When chalcopyrite MgSnAs₂ is calculated with HSEsol, the formation energy per atom is -0.38 eV atom⁻¹.